A (001) slab of CaO (roughly 14 Å in thickness, outermost Ca sites occupied by Mg) was studied in PBE, where its IP equals 5.43 eV. Within MACE-MPA-0 (machine-learned potential), a neutral Ta vacancy (3-fold site) in TaNbN2 (Cm) (24-atom cell, from the pure elements) is found to have an E_f of 1.95 eV.